## an O vacancy near the interface of amorphous Al2O3 on amorphous SiO2, 1.2 Å into the amorphous Al2O3 from interface 1, at a site bonded to 3 Al, Fermi level at the VBM of amorphous Al2O3, against O2 molecules
HISS results
remark: one site in one model; not checked against measurements
formation energy (charge +1): 2.85 eV
formation energy (charge 0): 7.03 eV

## fluorinated (111) surface of cubic bixbyite In2O3, 3.4 F atoms/nm², ligand transfer F* + AlCl(CH3)2 → CH3* + AlFCl(CH3), which hands CH3 to a top In atom (originally bonded to 3 O and 3 F), surface area of 1.78 nm² per cell
HSE06-D3(BJ)//r2SCAN+rVV10 results
remark: r2SCAN+rVV10 missed its lab check on barriers; a higher saddle may lie on the way; the barrier may be largely the molecule's release from another site
activation barrier (from the adsorbed state): 1.77 eV
transition-state energy (relative to the separated reactants): -0.69 eV
reverse barrier (from the adsorbed products): 2.45 eV
overall barrier (largest rise from any state to a later one, desorption included): 3.11 eV

## interstitial Bi impurity in hydrogenated silicon carbonitride dielectric (amorphous SiCN:H, [H] = 39 at.%), +2 charge state, Fermi level at the middle of the gap, averaged over supercells using the most stable site in each
PBEsol on r2SCAN geometries results
remark: not checked against measurements; the glass is a bond-switching model; the glass settled further in some cells
solution energy (against bulk Bi): 4.18 eV
solution energy (against a free Bi atom): 1.28 eV

## zinc-blende Si0.5Ge0.5 (F-43m, #216), interstitial H (H_i), an ordered alloy, charge 0, spin 1/2, about C3v symmetry, nucleus: Ge with 4 Si at 2.41 to 2.75 Å, with the most spin
PBEsol on HSE06 geometries results
remark: this charge is never the stable one; probably depends on the cell's size; sensitive to the k-mesh
net spin on the atom (in its Voronoi cell): 0.080 electrons

## the reaction CH3N(CH3)CH2C(CH2)O* + O* → CH3N(CH3)CHC(CH2)O* + OH* on Cu(111)
harmonic transition-state theory on r2SCAN+rVV10//rev-vdW-DF2 results
remark: the same calculation in rev-vdW-DF2 missed its lab check on barriers
log10 of the forward rate constant in s⁻¹ (200 °C, per site at unit coverages): 5.6
log10 of the forward rate constant in s⁻¹ (300 °C, per site at unit coverages): 7.0
log10 of the forward rate constant in s⁻¹ (400 °C, per site at unit coverages): 7.9
log10 of the backward rate constant in s⁻¹ (300 °C, per site at unit coverages): 4.9

## gas-phase reaction YCp3 + NH3 → YCp2(NH2) + CpH
ωB97M(2)//PBE0-D3(BJ) results
remark: not checked against measurements
reaction enthalpy at 298 K: 91.3 kJ/mol

## amorphous InGaZnO4, O atom (bonded to 1 In, 1 Ga and 1 Zn; 3.41 Å from the defect) at interstitial H (charge -1; as a hydroxyl; nearest metals Zn at 2.3 Å, Zn at 2.5 Å, Zn at 2.6 Å, In at 2.7 Å and Ga at 3.3 Å)
r²SCAN results
remark: such values missed their lab check; a learned potential made the glass; it may ionize in a larger cell; metals trap two of the electrons, and in HSE06 such forms are almost never as stable as charge +1
quadrupole coupling C_Q of ¹⁷O: 4.61 MHz
field-gradient asymmetry η: 0.51

## bare Rh(111), O atom (bonded to Mo, and to Rh of the surface; one of 2 alike) of intact adsorbed MoO2Cl2, coverage 1.01 per nm²
r2SCAN ΔSCF on r2SCAN+rVV10 geometries results
remark: its lab check passed, but had no case like this; at best metastable, as a reacted form is lower
core-level O 1s binding energy (from the Fermi level, calibrated to one measured line): 529.93 eV

## hydroxylated monoclinic HfO2 (-111) facet with 2.3 terminal OH and 2.3 μ-OH groups per nm², C atom (bonded to 2 H, O and C; one of 4 alike) of intact adsorbed Si(OEt)4, at a coverage of 0.76/nm²
PBEsol ΔSCF on r2SCAN+rVV10 geometries results
remark: its lab check passed, but had no case like this
core-level C 1s binding energy (from the vacuum level of the adsorbate-free surface, calibrated to one measured line): 291.31 eV

## Y3Al5O12 garnet, Mo replacing Y (MoY)
HSE results
zero phonon line (hole capture at charge 0): 3.82 eV
relaxation energy (hole capture at charge 0): 1.35 eV
mean phonon energy (hole capture at charge 0): 58 meV
lower bound on the Huang Rhys factor (hole capture at charge 0): 23.1
classical barrier to nonradiative capture (hole capture at charge 0): 1.13 eV
emission peak if radiative (hole capture at charge 0): 2.47 eV

## MoCl5(SH) → MoCl5 + SH (gas phase)
PBE0-D3(BJ)//ωB97X-D3(BJ) results
remark: not checked against measurements
bond dissociation energy at 0 K: 0.75 eV

## GaAs (F-43m, #216), S solute atom at an As lattice site, coherent TB on (111),, polar rotation twin boundary, defect charge +1, with respect to the same defect in the bulk on the lower-energy side
HSE06 on r2SCAN geometries (VASP) results
remark: not checked against measurements; uncertain by about 0.005 eV from the potential step across the fault
site energy (1.2 Å from the fault's middle towards the cation face, in hexagonal stacking): -0.018 eV
site energy (2.1 Å from the fault's middle towards the anion face, in cubic stacking): -0.002 eV

## gaseous RuMe4, name: tetramethylruthenium
binary-encounter-Bethe (BEB) theory on Hartree-Fock orbitals with an ωB97M-V threshold results
remark: not checked against measurements; Hartree-Fock's electronic state may differ from DFT's; may be too high, from the shift of the highest orbital
total electron-impact ionization cross section at 8 eV: 0.247 Å²
total electron-impact ionization cross section at 10 eV: 1.45 Å²
total electron-impact ionization cross section at 12 eV: 2.58 Å²
total electron-impact ionization cross section at 15 eV: 4.64 Å²
total electron-impact ionization cross section at 20 eV: 9.08 Å²
total electron-impact ionization cross section at 30 eV: 14.9 Å²

## amorphous HfO2 on amorphous Al2O3, Hf atom (bonded to 6 O at 1.93 to 2.23 Å; 5.9 Å into the amorphous HfO2 from the interface) in a stack
HSE06 ΔSCF results
remark: atoms' shifts narrowly missed their lab check; one small model of the interface; the frozen core made Hf's shifts 21% too large in test molecules
core-level Hf 4f binding-energy shift (relative to the mean line inside the amorphous HfO2): -0.33 eV

## AlCl3 adsorbed on the Al/Sc termination of Al3Sc(111)
detailed balance with unit sticking on RPBE//rev-vdW-DF2 results
remark: the same calculation in rev-vdW-DF2 missed its lab check on binding energies
log10 of the desorption rate constant in s⁻¹ (200 °C): 7.0
log10 of the desorption rate constant in s⁻¹ (300 °C): 8.4
log10 of the desorption rate constant in s⁻¹ (400 °C): 9.5

## Si(100)-(2×1) slab with one NH2 at the same end of every dimer in a row and one H at the opposite end, C atom (bonded to H, 2 C and Mg; one of 7 alike) of intact adsorbed MgCp2, at a coverage of 0.85/nm²
HSE06 ΔSCF on r2SCAN+rVV10 geometries results
remark: its lab check passed, but had no case like this; partly dissociated, with a bond stretched by over 18%
core-level C 1s binding energy (from the vacuum level of the adsorbate-free surface, calibrated to one measured line): 287.65 eV

## Si2H6* + Cl* → SiH3SiH2* + HCl* over Mo(110) at an Cl precoverage of 8.9 per nm², in-plane cell area 1.12 nm²
optB88-vdW//rev-vdW-DF2 results
remark: the same calculation in rev-vdW-DF2 missed its lab check on clean surfaces' barriers; an adsorbed state may be short-lived; the layer rearranges into a higher form than its reference, and a lower one may exist; only an estimate, as no saddle converged
activation barrier from the separately adsorbed reactants: 1.81 eV
reverse activation barrier from the separately adsorbed products: 1.12 eV

## gas-phase dissociation Ti(NEtMe)⁺ (rearranged) → Ti⁺ + NEtMe
ωB97M-V//ωB97X-D3(BJ) results
remark: not checked against measurements; unsure, as CCSD(T) disagrees
dissociation energy at 0 K: 3.70 eV

## AlB2-type ScB2
r²SCAN results
remark: not checked against measurements
share of the Fermi surface area (open sheets): 87 %
share of the Fermi surface area (closed electron pockets): 8 %
share of the Fermi surface area (closed hole pockets): 5 %

## CH2NH* → CH2* + NH* on Si-terminated IrSi(011) (b < a < c)
RPBE//rev-vdW-DF2 results
activation barrier from the adsorbed reactant: 1.69 eV
energy of the transition state relative to the gas-phase reactant: 0.73 eV

## bare Ru(0001) versus amorphous SiO2 with 4.1 F per nm², initial uptake of tricarbonyl(trimethylenemethane)ruthenium after the inhibitor (dimethylamino)trimethylsilane (100 Pa; a layer with a one-molecule gap in each cell wherever it stays), P_prec = 10 Pa
transition-state theory on optB88-vdW//r2SCAN+rVV10 (no better than guessing on published processes) results
remark: r2SCAN+rVV10 missed its lab check on sticking probabilities; first steps on ideal surfaces, not a film's selectivity; one patch of a glass that a learned potential made; the slab has a lower form; this approach missed its lab check on selectivity; uptake on Ru(0001) may be too high; uptake on fluorinated SiO2 is rough
log10 of the uptake rate on Ru(0001) over that on fluorinated SiO2 (150 °C): 19.2
log10 of the uptake rate on Ru(0001) over that on fluorinated SiO2 (250 °C): 16.2
log10 of the uptake rate on Ru(0001) over that on fluorinated SiO2 (350 °C): 14.2

## parallel-stacked bilayer BN (Ab Bc registry), under +2% biaxial strain, stacking listed bottom to top, anions in uppercase
optB86b-vdW results
remark: not checked against measurements
valence band maximum relative to the vacuum above: -5.927 eV
conduction band minimum relative to the vacuum above: -1.588 eV

## gas-phase reaction Hf(NMe2)4(NMe3) → Hf(NMe2)4 + NMe3
PBE0-D3(BJ) results
Hf-N distance to the leaving ligand in the reactant: 2.636 Å
total Wiberg-Mayer bond order to the leaving ligand: 0.19
relaxed force constant of the bond that breaks: 33 N/m
Bader charge on the leaving ligand in the reactant: 0.03 e
electronic dissociation energy to unrelaxed fragments: 87 kJ/mol

## gas-phase reaction NbI4 → NbI3 + I
a collision-limit estimate on ωB97M(2)//PBE0-D3(BJ) results
remark: not checked against measurements
log10 of an upper bound on the high-pressure rate constant in s⁻¹ (200 °C): -13.3
log10 of an upper bound on the high-pressure rate constant in s⁻¹ (300 °C): -7.9
log10 of an upper bound on the high-pressure rate constant in s⁻¹ (400 °C): -4.1

## a 4-atom Cu cluster on α-cristobalite SiO2(101) with 2.4 OSiMe3 and 2.4 OH per nm², lowest form found, unreacted with the surface
rev-vdW-DF2 results
remark: the same calculation in r2SCAN+rVV10 missed its lab check; may include a change of the surface itself; an atom lies within the surface
energy per atom relative to the bulk metal: 1.71 eV
binding energy per atom against free atoms (positive if bound): 1.89 eV
energy to split into adsorbed clusters of 2 and 2 atoms: 0.87 eV

## bare Ru(0001) slab, Si atom (in SiH; bonded to H, and to 3 Ru of the surface) of the adsorbed product of the step SiH3* → SiH2* + H* (earlier: SiH4 dissociates at its bond to H), at a coverage of 0.99/nm²
r2SCAN+rVV10 results
remark: the product may have lower forms
bond length Si-H: 1.49 Å
shortest bond length Si-Ru (to the surface): 2.34 Å
longest bond length Si-Ru (to the surface): 2.35 Å
height above the adsorbate-free surface's top heavy atom: 1.8 Å

## an antiparallel bilayer of SnS2 sliding from AbC AcB to AbC BaC stacking, under a vertical pressure of 1 GPa, sites lettered from the bottom, anions in capitals
r2SCAN+rVV10 results
remark: this method missed its lab check
width of a shear domain wall (Frenkel-Kontorova model): 3.12 nm

## the (203)[010] symmetric tilt grain boundary in C11b WSi2
RPBE results
remark: not checked against measurements; a lower structure may exist
work of separation: 2.80 J/m²

## gas-phase reaction Hf(NMe2)3(OEt) → Hf(NMe2)3(OH) + C2H4
ωB97M(2)//PBE0-D3(BJ) results
remark: not checked against measurements
activation enthalpy at 298 K (one step): 276.6 kJ/mol

## lanthanum-doped GaN, hexagonal BN-like polymorph with planarity enforced, 16.7% cation-site doping, epitaxially strained to the (0001) plane of the wurtzite phase at +3% biaxial strain, single Ga40La8N48 SQS
HSE06 on r2SCAN+rVV10 geometries results
remark: not checked against measurements
highest filled level relative to the wurtzite film's (aligned at the anions): 0.14 eV
lowest empty level relative to the wurtzite film's (aligned at the anions): 0.05 eV

## Ce-doped t-HfO2 (P42/nmc, 12.5% Ce on cation sites), polar-phase (111) in-plane lattice, ε_∥ = 0%, this phase in its lowest-energy epitaxial orientation, single quasirandom Hf28Ce4O64 supercell
r2SCAN+rVV10 results
remark: this method missed its lab check; the tetragonal cell is distorted, and is tetragonal only on average
mean static permittivity (at fixed strain): 26.4
static permittivity normal to the film (at fixed strain, with its fourfold axis at about 55° to the film's normal): 26.3
lowest principal static permittivity (at fixed strain): 23.7
middle principal static permittivity (at fixed strain): 26.3
highest principal static permittivity (at fixed strain): 29.4

## one added water molecule (whole or as two hydroxyls) in amorphous In-Zn oxide (In:Zn = 1:3), at a site beside a void where it rests at charge 0 as two hydroxyls, with O bonded to Zn at 2.00 Å, Zn at 2.20 Å, In at 2.30 Å, and O bonded to Zn at 2.04 Å, Zn at 2.15 Å, Zn at 2.19 Å, Fermi level at the conduction band minimum, against water vapour
r²SCAN results
remark: a learned potential made the glass; not checked against measurements, and a related check on crystals missed; without dispersion; one site in one model
formation energy (charge 0): -1.07 eV